Simulation summary

Within RPBE//r2SCAN+rVV10, the etch step (*Si)2(*SiH)Si• + NF3(g) → (*Si)2(*SiH)SiF + NF2(g) (the dangling bond taking F from NF3) on H-Si(100) surface (2×1, 1 H on each dimer atom) (simulation cell of 1.18 nm²) (remark: not checked against measurements) is found to have an adsorption energy E_ads before reaction (negative = exothermic) of 0.14 eV, an overall reaction energy (isolated reactants to isolated products) of -3.01 eV, an E(adsorbed products) − E(separated reactants) of -2.85 eV and an energy required to desorb the volatile reaction product of -0.16 eV.

the gas-phase addition MoO2(acac)2 + BH3 → MoH(O)(BH2O)(acac)2 (acac: acetylacetonate) was studied in PW6B95-D3(BJ)//ωB97X-D3(BJ) (remark: not checked against measurements), where its enthalpy change at 298 K from the separated reactants to the singlet activated complex of step 1 of 2 equals -42.6 kJ mol⁻¹.

Within HSE06 on r2SCAN geometries, an O atom (bonded to 2 In and 2 Ga; 2.34 Å from the defect) at an O vacancy holding one H (charge -1; as H on metal; the missing O was bonded to 1 In, 2 Ga and 1 Zn; nearest metals Ga at 1.8 Å, In at 1.9 Å, Ga at 2.3 Å, Zn at 2.3 Å and Ga at 3.5 Å) in amorphous mixed oxide of indium, gallium and zinc in the atomic proportions 3:2:1 (remark: such values missed their lab check; a learned potential made the glass; metals trap two of the electrons, and in HSE06 such forms are almost never as stable as charge +1) is found to have a nuclear quadrupole coupling constant C_Q of ¹⁷O of -3.26 MHz.

The reaction Ge-O-H* + Ti(OMe)4 → Ge-O-Ti(OMe)3* + MeOH (next cycle's ligand exchange; following O-H* + GeCl4 → O-GeCl3* + HCl and then O-GeCl3* + H2O → O-GeCl2(OH)* + HCl and then O-GeCl2(OH)* + H2O → O-GeCl(OH)2* + HCl and then O-GeCl(OH)2* + H2O → O-Ge(OH)3* + HCl; the grafted Ge is bonded to one O of the surface) on hydroxylated α-cristobalite SiO2(101) (single silanols, 4.9 OH/nm²) (in-plane supercell area of 1.63 nm²) was studied in HSE06-D3(BJ)//r2SCAN+rVV10 (remark: not checked against measurements), where its adsorption energy E_ads of the reactant (negative = exothermic) equals -1.36 eV, its overall reaction energy ΔE (isolated reactants → isolated products) equals -0.81 eV, its energy of the separated products relative to the separated reactants for the best site identified equals -0.90 eV, its ΔE_rxn from separated reactants to products still adsorbed on the surface equals -1.38 eV and its ΔE for desorption of the volatile product equals 0.56 eV.

Oxygen-site sulfur in monoclinic gallia (3-coordinate O site, mean O–Ga bond length 1.91 Å, spin-only moments 0 μB (charge +2) and 1 μB (charge +1)) was studied in r2SCAN (remark: one charge is never the lowest (negative U); one vibration describes it poorly; from an extrapolated curve; such values missed their lab check), where its dimensionless Huang–Rhys coupling constant S for the defect relaxing in charge state +2 from its charge +1 geometry equals 31 and its dimensionless Huang–Rhys coupling constant S for the defect relaxing in charge state +1 from its charge +2 geometry equals 68.

The reaction N-SiH(NMe2)2* + NH3 + NH3 → N-SiH(NH2)(NMe2)* + HNMe2 + NH3 (co-reactant's ligand exchange; following N-H* + SiH(NMe2)3 → N-SiH(NMe2)2* + HNMe2; the grafted Si is bonded to one NH of the surface) on β-Si3N4(0001) with 6.0 NH2 and 6.0 NH per nm² (1.50 nm² cell) was studied in transition-state theory on rev-vdW-DF2//r2SCAN+rVV10 (remark: r2SCAN+rVV10 missed its lab check on barriers), where its log10 of the rate constant (s⁻¹) for reaction from the adsorbed state at 100 °C equals -10.0, its log10 of the rate constant (s⁻¹) for reaction from the adsorbed state at 200 °C equals -6.0, its log10 of the rate constant (s⁻¹) for reaction from the adsorbed state at 300 °C equals -3.5 and its log10 of the rate constant (s⁻¹) for reaction from the adsorbed state at 400 °C equals -1.7.

substitutional N on the O site near the interface of Al2O3 on Al0.25Ga0.75N(0001) (2.9 Å into the amorphous Al2O3 from interface 2, the N face, (000-1), of Al0.25Ga0.75N against Al2O3, at a site bonded to 3 Al, Fermi level at the VBM of Al0.25Ga0.75N, against N2 molecules and O2 molecules) was studied in HISS (remark: one site in one model; includes a wider rearrangement of the stack; not converged with the cell's size; not checked against measurements), where its formation energy (q = +3) equals 2.05 eV.

Within r2SCAN ΔSCF on r2SCAN+rVV10 geometries, a C atom (in C6H18HfN3; bonded to 3 H and N; one of 6 alike) of the adsorbed product of the step Hf(NMe2)4 → Hf(NMe2)3* + NMe2* on O-precovered Ru(0001) (0.25 ML, hcp sites, 2×2) (θ = 0.99 nm⁻²) (remark: not checked against measurements; the product may have lower forms) is found to have a core-level C 1s binding-energy shift (relative to C bonded to 3 H and N in gaseous Hf(NMe2)4, a mean over 8 such atoms, after adding the adsorbate-free surface's work function) of -0.50 eV, an initial-state part of the C 1s shift (relative to C bonded to 3 H and N in gaseous Hf(NMe2)4, a mean over 8 such atoms, after adding the adsorbate-free surface's work function) of 1.40 eV and a final-state (screening) part of the C 1s shift (relative to C bonded to 3 H and N in gaseous Hf(NMe2)4, a mean over 8 such atoms, after adding the adsorbate-free surface's work function) of -1.90 eV.

Within r2SCAN, the Al-Cl pair (Al on Mo's site and Cl on Mo's site) in Mo [Im-3m] (108-site supercell, 3.23 Å apart, on lattice sites 3.15 Å apart, sharing 2 host neighbours) is found to have a relaxation volume change ΔV_rel on pairing of 0.5 Å^3, a greatest distance moved by a host atom of 0.08 angstrom, a net Bader charge of aluminum of 0.99 e, a nearest Al–Mo separation of 2.72 angstrom, an Al off-site displacement of 0.07 angstrom and a net Bader charge of chlorine of -0.79 e.

wurtzite GaN with Zn on 6.25% of the cation sites and W on 2.08% of the cation sites (stress-free, one quasi-random Ga44Zn3WN48 cell, lowest unconstrained path found for polarization reversal in 48 formula units) was studied in LDA (remark: not checked against measurements), where its polarization switching barrier equals 110.9 meV per formula unit.

Hafnium-site gallium adjacent to a vacant oxygen site in HfZrO4 (HZO) [Pc] (polar orthorhombic phase, Hf and Zr in alternate (001) planes, charge -2, spin 1/2, on the O site with 2 Hf and 1 Zr at a mean 2.11 Å, about C1 symmetry, nucleus: O with 1 Hf at 2.02 Å and 2 Zr at 2.03 to 2.11 Å, 5.68 Å from the atom with the most spin) was studied in r2SCAN on HSE06 geometries (remark: in a test radical the isotropic part was over 25% off the all-electron value), where its ¹⁷O isotropic hyperfine coupling constant equals -13.5 MHz and its anisotropic part b of the ¹⁷O hyperfine interaction (A∥ = a_iso + 2b) equals -1.54 MHz.

B on Mg's site next to Na on Mg's site in MgO [Fm-3m] (charge -1, Cs symmetry, local vibrational mode: the highest of 3) was studied in RPBE at r2SCAN's lattice (remark: its lab check passed, but had no case like this), where its harmonic frequency equals 796 cm-1.

Within r2SCAN+rVV10 on rescaled r2SCAN geometries, the V_N–Br complex in MoN (molybdenum mononitride) [Pnma] (Br with 6 Mo and 8 N neighbors) (remark: not checked against measurements; the small cell strains the interstitial, raising its energy) is found to have a vacancy trapping energy of interstitial bromine neglecting zero-point energy (positive when trapping is favorable) of 4.18 eV and a zero-point-corrected vacancy binding energy E_bind of interstitial Br (ZPE from r2SCAN, positive when binding is favorable) of 4.18 eV.

Within r2SCAN, an O atom (bonded to 3 In; 3.38 Å from the defect) at an O vacancy (charge 0; the missing O was bonded to 3 In and 1 Ga; nearest metals In at 1.8 Å, In at 2.0 Å, Ga at 2.1 Å, In at 2.7 Å and Ga at 3.7 Å) in a-In-Ga-O (cation ratio In:Ga = 3:1) (remark: not checked against measurements; a learned potential made the glass; it may ionize in a larger cell; with the core hole its sign may differ) is found to have an initial-state O 1s core-level binding energy shift relative to the O average in the defect-free film of -0.48 eV and an initial-state ΔBE(O 1s) vs. the same atom without the defect of -0.20 eV.

A phosphorus-on-indium antisite adjacent to a phosphorus-on-indium antisite in cubic indium(III) phosphide [F-43m] (lowest-energy structure taken separately for each charge) was studied in HSE06, where its transition level ε(0/2−) measured from the VBM equals 1.29 eV, its shift per unit pressure of the (0/-2) defect level measured from the valence band edge, ET − EV equals 43 meV/GPa and its rate of change with pressure of EC − ET for the (0/-2) level equals 45 meV/GPa.

wurtzite BeO (stress-free, uniform polarization reversal through the layered hexagonal structure) was studied in PBEsol (remark: the same calculation in r2SCAN+rVV10 missed its lab check; the saddle didn't fully converge; real films switch at far lower fields), where its intrinsic Ec from the steepest slope of the path (forward) equals 52.2 MV/cm and its theoretical intrinsic coercivity from the steepest slope of the polarization-reversal path, backward equals 51.2 MV/cm.

gaseous As(NEt2)2(OH) (name: bis(diethylamino)(hydroxy)arsine) was studied in binary-encounter-Bethe (BEB) theory on Hartree-Fock orbitals with an ωB97M-V threshold (remark: this method missed its lab check), where its total electron ionization (EI) cross-section maximum equals 30.3 Å².

Within LAK with a full core hole on r2SCAN geometries, the O atom (of those within 4 Å) whose 1s level changes most at an O vacancy (charge +2) in a-In-Ga-O (cation ratio In:Ga = 1:2) (remark: such values missed their lab check; a learned potential made the glass; some sites include a lasting rearrangement of the glass) is found to have a mean O K-edge absorption onset over 37 sites (cross-section threshold 0.25 Mb, 1 eV broadening, calibrated to the measured ZnO peak) of 532.18 eV, a lowest O K-edge XAS onset energy among 37 sites (at a cross section of 0.25 Mb, broadened by 1 eV, aligned to the experimental ZnO peak) of 530.35 eV, an onset energy E_onset of the O K absorption edge at 0.25 Mb (largest of 37 site values, 1 eV broadening, calibrated against the measured ZnO peak) of 533.20 eV, a 1σ width of the distribution of O K-edge absorption onset energies over 37 sites of 0.63 eV, a site-averaged O K-edge XANES onset energy (8 sites with 3 Ga nearest neighbors, 0.25 Mb cross-section criterion, 1 eV broadening, energy scale aligned with the measured ZnO peak) of 532.77 eV and a mean O K-edge leading-edge position at 0.25 Mb for the 5 sites with 2 In and 1 Ga in the first coordination shell (1 eV broadening, calibrated to the experimental ZnO peak position) of 531.13 eV.

the aqueous cleavage of the Si-Si bond of SiH(SiH3)(OH)-SiH3 (a cluster model of silicon) by NH2O⁻ (3 further explicit waters, etchant at 1 mol/L, associative path) was studied in LC-ωPBE-D3(BJ)/SMD//B3LYP-D4 (remark: this method missed its lab check), where its Gibbs energy of activation at 25 °C taken as the largest increase from the reactants or any preceding minimum equals 47.2 kJ mol⁻¹ and its log10 of the pseudo-first-order Eyring rate constant per bond in s⁻¹ at 25 °C and 1 mol/L etchant equals 4.5.

Within PBEsol on rescaled r2SCAN geometries, the V_Ti–Ar complex in TiAl (titanium aluminide) [P4/mmm] (Ar in a Ti vacancy surrounded by 4 Ti and 8 Al, vacancy creation included, Ar supplied as gas, removed Ti to pure Ti) (remark: not checked against measurements; run without spin, though r2SCAN would give the crystal moments) is found to have an energy of solution ΔE_sol (ZPE not included) of 5.81 eV and an impurity solution energy after r2SCAN zero-point correction of 5.83 eV.

Within r2SCAN+rVV10, one N2 molecule on suspended monolayer h-BN containing a four-atom pore of one N and its three neighbours, edged by 6 atoms each terminated with one H (at the saddle point for passage through the sheet) (remark: within the noise) is found to have an imaginary frequency νi of the reaction-coordinate mode (fixed membrane) of 92 cm-1.

Within rev-vdW-DF2, MoO2Br2* → MoOBr2* + O* on Mo-precovered, Si-terminated Mo3Si(110) (17.7 Mo/nm²) (in-plane cell area 1.35 nm²) (remark: this method missed its lab check on clean surfaces' barriers; the barrier may be too high, as the path starts above the reactants' lowest state) is found to have a TS energy vs. gas-phase reactant of -7.11 eV.

MoCl5* + SiI3* → MoCl4* + SiClI3* on Si-terminated h-MoSi2(10-11) was studied in RPBE//rev-vdW-DF2 (remark: this method puts whole depositions too far uphill; the surface itself rearranges; an adsorbate has partly split), where its ΔE_rxn (species adsorbed separately) equals -0.05 eV.

Li on Ti's site in rhombohedral BaTiO3 [R3m] was studied in r2SCAN (remark: this charge state isn't settled), where its nearest-neighbour Li–O distance, charge state 0 equals 1.89 angstrom, its off-centre displacement of the Li atom at charge 0 equals 0.54 angstrom, its nearest-neighbour Li–O distance, charge state -3 equals 2.14 angstrom and its off-centre displacement of the Li atom at charge -3 equals 0.17 angstrom.